Simulation summary

C<sub>16</sub>H<sub>12</sub>MnN<sub>8</sub> in No. 15 | r2SCAN+rVV10 | volume: 11.1 Å³ per atom
SnSe<sub>2</sub> (tin diselenide) in No. 72 | r2SCAN+rVV10 | nearest neighbours (Sn–Se): 2.55 Å
Ca<sub>2</sub>Pd in No. 62 | r2SCAN | mean interband ε2 from 800 to 2500 nm: 34
CoV<sub>2</sub>O<sub>6</sub> (cobalt metavanadate) in No. 38 | r2SCAN+U | electron mass (along a): 2.4 m_e | electron mass (along b): 2.6 m_e | electron mass (along c): 12 m_e
CaLa<sub>3</sub>Se<sub>8</sub>Y<sub>3</sub> in No. 166 | r2SCAN+rVV10 | volume: 27.2 Å³ per atom
Ni<sub>3</sub>Ta<sub>2</sub>Zn in No. 194 | r2SCAN | reflectance (450 nm): 59 % | reflectance (550 nm): 62 % | reflectance (633 nm): 60 % | reflectance (650 nm): 60 %
NdO<sub>3</sub>V in No. 2 | r2SCAN+U | electron density of states mass: 8.5 m_e | effective density of conduction states at 300 K: 6.3e+20 per cm³ | distance to the next conduction band of its spin: 0.00 eV | hole mass: 7.4 m_e | hole density of states mass: 12 m_e | effective density of valence states at 300 K: 1e+21 per cm³
Ag<sub>2</sub>O<sub>3</sub> (silver(III) oxide) in No. 43 | r2SCAN | electron density of states mass: 2.4 m_e | effective density of conduction states at 300 K: 9.4e+19 per cm³ | distance to the next conduction band: 0.43 eV | hole mass: 4.1 m_e | hole density of states mass: 6.2 m_e | effective density of valence states at 300 K: 3.8e+20 per cm³
Ge<sub>4</sub>Pt<sub>4</sub>Y<sub>3</sub> in No. 71 | r2SCAN | states at the Fermi level per eV per atom of its element (Y 4d): 0.46 | states at the Fermi level per eV per atom of its element (Pt 5d): 0.24 | states at the Fermi level per eV per atom of its element (Ge 4s): 0.015 | states at the Fermi level per eV per atom of its element (Ge 4p): 0.28
monazite-type terbium phosphate | HSE06 (remark: 4f levels left out) | calculated least direct gap: 7.80 eV
Ag<sub>2</sub>BaSeSiTe<sub>3</sub> in No. 8 | r2SCAN+rVV10 | calculated least direct gap: 0.54 eV | calculated band gap with spin-orbit coupling: 0.55 eV
Al<sub>2</sub>MnPd<sub>8</sub> in No. 12 | r2SCAN | net magnetic moment: 0.00 μB per atom
SbSeY<sub>3</sub> in No. 62 | r2SCAN+rVV10 | electrons per atom (filled shells, Se 4p): 4.5 | band centre from the Fermi level (filled shells, Se 4p): -5.02 eV
Rb12NpO7 in R-3 | r2SCAN+rVV10 | states at the Fermi level per eV per atom of its element (Np 6d): 0.002 | states at the Fermi level per eV per atom of its element (Np 5f): 0.019 | states at the Fermi level per eV per atom of its element (O 2p): 0.010
SrNbO<sub>2</sub>N (strontium niobium oxynitride) in No. 99 | r2SCAN | mean Bader basin volume (Sr): 16.8 Å³ | mean Bader basin volume (Nb): 9.9 Å³ | mean Bader basin volume (O): 13.5 Å³ | mean Bader basin volume (N): 16.6 Å³
YIr3P in I4mm | r2SCAN | formation energy: -0.88 eV per atom